First-principles data

With the study of a defect (r2SCAN, against HSE06's band edges, with one trapped carrier's self-interaction removed), we obtain for a $\mathrm{Zr_{Nb}}$ center in Nb$_{8}$K$_{5}$Rb$_{3}$N$_{16}$ (space group P-1, triclinic) a photon energy at the acceptor emission maximum of 2.53 eV.